DFT results

Formula  Space group  System  Theory  Result
Ti$_{4}$Al$_{2}$CN  P$\bar{3}$m1, No. 164  1/1 superlattice  DFT-PBE  D(E) averaged from about 0.4 eV below to about 0.4 eV above E$_{F}$ 0.439 states/eV per atom
Ba2NbTiO6  P4/mmm  -  LDA (VWN)  D(E) averaged from about 0.4 eV below to about 0.4 eV above E$_{F}$ 0.200 states/eV per atom
Nb$_{2}$CN  P$\bar{6}$m2, No. 187  1/1 superlattice  DFT-PBEsol  D(E) averaged from about 0.4 eV below to about 0.4 eV above E$_{F}$ 0.497 states/eV per atom
HfZrS$_{2}$Te$_{2}$  Pm, No. 6  -  DFT (r2SCAN)  D(E) averaged from about 0.4 eV below to about 0.4 eV above E$_{F}$ 0.130 states/eV per atom
HfZr$_{3}$C$_{2}$N$_{2}$  Cmmm, No. 65  1/1 superlattice  BLYP  D(E) averaged from about 0.4 eV below to about 0.4 eV above E$_{F}$ 0.257 states/eV per atom
ZrWC  P3m1, No. 156  -  DFT (r2SCAN)  D(E) averaged from about 0.4 eV below to about 0.4 eV above E$_{F}$ 0.455 states/eV per atom
MnCo2Ni  P3m1  -  DFT (r2SCAN)  D(E) averaged from about 0.4 eV below to about 0.4 eV above E$_{F}$ 0.823 states/eV per atom; spin polarization near the Fermi level -49.98 %; largest atomic spin magnetic moment 3.059 μ_B
HfNbCN  P3m1, No. 156  -  DFT (r2SCAN)  D(E) averaged from about 0.4 eV below to about 0.4 eV above E$_{F}$ 0.171 states/eV per atom
MnCoPt3Ni3  Pmm2  1 + 1 superlattice  revPBE  D(E) averaged from about 0.4 eV below to about 0.4 eV above E$_{F}$ 1.100 states/eV per atom; spin polarization near the Fermi level -39.64 %; largest atomic spin magnetic moment 3.622 μ_B
HfNbC$_{2}$  P$\bar{6}$m2, No. 187  -  DFT-PBE  D(E) averaged from about 0.4 eV below to about 0.4 eV above E$_{F}$ 0.281 states/eV per atom
BaAl$_{4}$  I4/mmm, No. 139  -  DFT (LDA)  D(E) averaged from about 0.4 eV below to about 0.4 eV above E$_{F}$ 0.292 states/eV per atom
WMo3  P4/mmm  -  DFT (r2SCAN)  D(E) averaged from about 0.4 eV below to about 0.4 eV above E$_{F}$ 0.533 states/eV per atom
Hf$_{2}$ZrSnH$_{8}$  R$\bar{3}$m, No. 166  1/1 superlattice  DFT-PBEsol  D(E) averaged from about 0.4 eV below to about 0.4 eV above E$_{F}$ 0.272 states/eV per atom
Mg$_{2}$LiAu  R$\bar{3}$m, No. 166  2/2 superlattice  DFT-PBEsol  D(E) averaged from about 0.4 eV below to about 0.4 eV above E$_{F}$ 0.338 states/eV per atom
CoCu  P4/nmm, No. 129  2/2 superlattice  DFT-PBE  D(E) averaged from about 0.4 eV below to about 0.4 eV above E$_{F}$ 0.867 states/eV per atom; spin polarization near the Fermi level -57.13 %; largest atomic spin magnetic moment 1.563 μ_B; free-carrier plasma energy averaged over all directions 6.295 eV; Drude ħω_p (ab-plane component) 6.559 eV; Drude plasma energy ħω_p along the c axis 5.733 eV
In3NPAs  P3m1  -  DFT-PBE  D(E) averaged from about 0.4 eV below to about 0.4 eV above E$_{F}$ 0.122 states/eV per atom